{"formula": "trigonal ordered Ta0.25Nb0.75S2", "sg": "P3m1", "case": "using the TaNb3Se8 cell parameters", "xc": "PBE+D3(BJ)", "nearest-neighbor distance averaged over all atoms [Å]": 2.500, "mean distance between the sulfur site and the 3 closest atoms [Å]": 2.501}
{"formula": "orthorhombic ordered Ge0.5Si0.5O2", "sg": "Cmmm", "xc": "LDA (VWN)", "calculated bandgap [eV]": 2.6}
{"formula": "monoclinic HfZrSiGe", "sg": "Pm", "case": "(001) biaxial strain, ε = -1%", "xc": "PET-MAD-S 1.6 (machine-learned potential)", "volume per atom [Å³/atom]": 18}
{"formula": "orthorhombic In3Sn", "sg": "Cmmm", "case": "(010) biaxial strain, ε = +0.75%", "xc": "PBE", "DOS near E_F (about ±0.2 eV) [states/eV per atom]": 0.473, "mean Fermi speed [10⁵ m/s]": 9.588, "strain-induced change in total energy [meV/atom]": 0.637, "average in-plane stress (tensile positive) [GPa]": 0.483}